DFT results

According to PBEsol, Al1 Mn1 Sn1 (P4/nmm, no. 129) (magnetic configuration: parallel) has a lattice constant a of 4.059 Å, a lattice constant c of 6.135 Å, a density of 6.592 g/cm³ and a mean distance to the nearest neighbour of 2.619 Å.